{"compound": "Si-Si bond oxidation by peracetic acid in water (Si cluster model Si(SiH3)2(OH)-SiH3)", "system": "3 additional explicit water molecules, 1 M etchant, stepwise oxidation", "method": "ωB97M-V/SMD//B3LYP-D4", "remark": "this method missed its lab check", "electronic energy of the reactant complex relative to the isolated reactants [kJ mol⁻¹]": -39.0, "relative electronic energy of TS1 (Si–O bond forming, separated reactants = 0) [kJ mol⁻¹]": 17.9, "electronic energy of the intermediate adduct with respect to the isolated reactants [kJ mol⁻¹]": 13.0, "electronic energy of the second transition state relative to the separated reactants (Si-O forms, Si-Si breaks and O-O breaks) [kJ/mol]": 23.6, "electronic energy ΔE of the product complex referenced to the free reactants [kJ mol⁻¹]": -565.4}
{"compound": "splitting of SiF3–CH3 (a cluster mimicking low-k organosilica) at the Si–C bond by H3PO4 under aqueous conditions", "system": "3 additional explicit water molecules, 1 M etchant, associative mechanism", "method": "ωB97M-V/SMD//B3LYP-D4", "remark": "this method missed its lab check", "electronic energy of the reactant complex relative to the isolated reactants [kJ mol⁻¹]": -19.6, "relative electronic energy of TS1 (Si–O bond forming, separated reactants = 0) [kJ mol⁻¹]": -19.3, "electronic energy of the intermediate adduct with respect to the isolated reactants [kJ mol⁻¹]": -28.5, "electronic energy of the second transition state relative to the separated reactants (Si-O forms, Si-C breaks and H transfer) [kJ/mol]": 99.8, "electronic energy ΔE of the product complex referenced to the free reactants [kJ mol⁻¹]": -102.9}